Computed values

| compound | symmetry | case | functional | remark | thermopower S with 1e+18 carriers/cm³ at 900 K [μV K⁻¹] | thermopower S with 1e+19 carriers/cm³ at 900 K [μV K⁻¹] | thermopower S with 1e+20 carriers/cm³ at 900 K [μV K⁻¹] | thermopower S with 1e+21 carriers/cm³ at 900 K [μV K⁻¹] |
|---|---|---|---|---|---|---|---|---|
| SrTaF7 | P21/m | electrons | HSE06 + spin-orbit coupling | The electrons are so heavy that they may hop rather than move in bands, which the calculation assumes | -859 | -661 | -462 | -262 |